When a Ru atom (in HO4Ru; bonded to 4 O) of reacted RuO4 (turned into HO4Ru (with H from the slab, on Ge)) on (2×1)-reconstructed Ge(100) surface with one Ge–OH and one Ge–H per dimer, all Ge–OH on the same side of the row (coverage 0.78 per nm²) is calculated with r²SCAN on r²SCAN+rVV10 geometries (remark: other products may be lower), the Ru Bader charge (ground state) is 1.49 e.